crystal  case  method  remark  ε(+1/-1) − E_VBM, In₀.₅Ga₀.₅As [eV]  conduction band minimum of In₀.₅Ga₀.₅As minus the (+1/-1) charge transition level [eV]  thermodynamic transition level ε(+1/-1) relative to the valence band maximum of amorphous Al₂O₃ [eV]  separation between the amorphous Al₂O₃ conduction-band edge and the +1/-1 trap level, EC − Et [eV]
interstitial H near the interface of Al2O3 on cation-terminated In0.5Ga0.5As(001)  0.4 Å into the amorphous Al2O3 from interface 1, the upper cation-terminated (001) face of In0.5Ga0.5As against Al2O3, bonded to 1 O at charge +1, bonded to 1 In at charge -1  HSE06  one site in one model; one charge is only metastable; includes a wider rearrangement of the stack; not converged with the cell's size; this method missed its lab check  1.15  -0.63  3.50  1.94